1. AlNbTiC (No. 164): r2SCAN unit cell dimension a 3.078 angstrom, lattice parameter c 13.86 angstrom
2. YIr4Ge6 (I-42m), (100) surface, 9.9 Å film: HSE06 calculated band gap 0.00 eV
3. (10-10)-oriented YO surface (No. 166), t_film = 10.3 Å: r2SCAN specific surface energy 1.05 J m-2
4. Al2CuRh3 (No. 123), neutral copper-on-rhodium antisite (8-fold site), 24-atom simulation cell: PBEsol electronic density of states near the Fermi level (within about 0.4 eV) 0.454 states/eV per atom